Simulation summary

r2SCAN meta-GGA predicts that trigonal Nb4CoNi7 [P-3m1, no. 164] (remark: doubtful: it includes the strain energy of another functional's geometry) has an enthalpy of mixing ΔH_mix from the P63/mmc end members NbCo2 and NbNi2 of 15.00 meV/atom.